Formula & Symmetry & System & Method & Remark & Result \\
\hline
MnPd$_{5}$As & P4/mmm & - & v2-sregTM & not the ground state & DOS near E$_{F}$ (about ±0.4 eV) 0.385 states/eV per atom; largest atomic spin magnetic moment 4.043 μB \\
BaSnCl$_{4}$ & P4/mmm & - & r2SCAN & - & elastic stiffness coefficient c$_{13}$ 22.95 GPa; elastic stiffness coefficient c$_{33}$ 67.88 GPa; elastic stiffness coefficient c$_{44}$ 4.79 GPa; ν$_{VRH}$ 0.373; polycrystalline longitudinal sound velocity 3.728 km s⁻¹; shear sound speed (polycrystalline) 1.680 km s⁻¹ \\
Zr$_{2}$Ta$_{2}$NbCo & C2/m & [001] axis strained uniaxially by +1% & r2SCAN & - & DOS near E$_{F}$ (about ±0.2 eV) 0.653 states/eV per atom; strain energy 0.997 meV/atom; uniaxial stress σ (positive in tension) 1.718 GPa \\
Zr$_{4}$NiGa & P4/mcc & - & HSE06 & - & calculated electronic band gap 0.00 eV \\
Ni$_{5}$Sn & Cmmm & +3% isotropic strain within the (001) plane & PBEsol & - & DOS near E$_{F}$ (about ±0.2 eV) 1.443 states/eV per atom; strain energy 11.56 meV/atom; average in-plane normal stress (+ tensile, − compressive) 4.984 GPa \\
NbV2Se4Te2 & P3m1 & on the lattice of NbMo2Se4Te2 & HSE06+D3(BJ) & - & net magnetic moment μ 0.34 Bohr magnetons per atom \\
BeAs$_{2}$ & C2/c & +0.8% isotropic strain within the (001) plane & PBEsol+D3(BJ) & - & calculated E$_{g}$ (direct) 0.282 eV \\
Ga2TeSe2 & P1 & +1.2% biaxial strain in the (001) plane & r2SCAN & - & hole eff. mass (directional harmonic avg.) 0.379 m₀; strain energy 1.546 meV/atom; average in-plane normal stress (+ tensile, − compressive) 0.829 GPa \\
Ru$_{2}$AgCu$_{3}$ & Amm2 & [001] axis strained uniaxially by +1.5% & AM05 & - & volume per atom 13.2 Å^3/atom \\
TiNi$_{4}$Au & F-43m & external pressure of 2.5 GPa & PBEsol & - & volume per atom 11.9 Å^3/atom \\
C$_{3}$F$_{6}$ & P-1 & - & r2SCAN+D3(BJ) & - & calculated E$_{g}$ (direct) 5.504 eV \\
H2V2O5 & C2/m & - & r2SCAN & - & net magnetic moment μ 0.22 Bohr magnetons per atom \\
SnGe2 & P6222 & - & SCAN & - & volume per atom 21.4 Å^3/atom \\
Sc$_{3}$CoGa$_{3}$Ge$_{2}$ & P-62m & +1.5% [1-100] uniaxial strain, lateral dimensions fixed & PBEsol & - & DOS near E$_{F}$ (about ±0.2 eV) 0.317 states/eV per atom; strain energy 2.150 meV/atom; uniaxial stress σ (positive in tension) 2.726 GPa \\
ScGaO$_{3}$ & R-3c & - & PBEsol & - & calculated density 5.246 g cm⁻³; mean distance to the closest neighbouring atom 1.973 angstrom; a 5.281 angstrom; unit-cell parameter c 12.79 angstrom; average Sc-site bond length (3 nearest neighbors) 2.009 angstrom \\
Rb$_{2}$LaReN$_{4}$ & I-4 & external pressure of 1 GPa & HSE06+BSE & doubtful & binding energy E$_{b}$ of the lowest-energy direct exciton 0.531 eV; lowest optically allowed excitonic transition energy 2.532 eV \\
In$_{2}$CaGe & Fm-3m & using the Li$_{2}$CaGe cell parameters & HSEsol & - & calculated electronic band gap 0.00 eV \\
Co$_{7}$PdNi$_{2}$ & P3m1 & - & mBEEF & - & DOS near E$_{F}$ (about ±0.2 eV) 0.698 states/eV per atom; DOS spin polarization near E$_{F}$ -59.95 %; largest atomic spin magnetic moment 1.965 μB \\
La3Al15Zr5O37 & Cc & on the lattice of La3Al15Ti5O37 & HSE06 & doubtful: the cells may differ in a second way, such as a distortion that only some of them made, so their differences needn't come from the stated change & calculated E$_{g}$ (direct) 5.422 eV \\
MgIr$_{2}$Sn$_{2}$ & P-3m1 & - & HSE06 & - & E$_{f}$ -0.42 eV per atom \\
CsIrS2 & P63/mmc & - & HISS & - & calculated E$_{g}$ (direct) 2.951 eV; hole eff. mass (directional harmonic avg.) 0.785 m₀; G$_{VRH}$ 47.57 GPa; Hill Young's modulus E$_{H}$ 119.5 GPa; elastic stiffness coefficient c$_{11}$ 183.4 GPa; elastic stiffness coefficient c$_{12}$ 60.27 GPa \\
MgZrFeGe2 & C2/m & - & r2SCAN+rVV10 & - & volume per atom 16.5 Å^3/atom \\
In$_{2}$NAs & P3m1 & - & SevenNet-l3i5 (machine-learned potential) & - & volume per atom 22.5 Å^3/atom \\
UCu2P2 & P-3m1 & - & HISS & - & calculated electronic band gap 0.00 eV \\